Computed values

r2SCAN+rVV10 predicts that BaRuGe [P4/nmm] has a volume-specific absorption cross-section σ_abs/V of a small sphere in H₂O (400–700 nm) of 16 μm²/μm³ and a volume-specific absorption cross-section σ_abs/V of a small sphere in H₂O (700–1350 nm) of 6.5 μm²/μm³.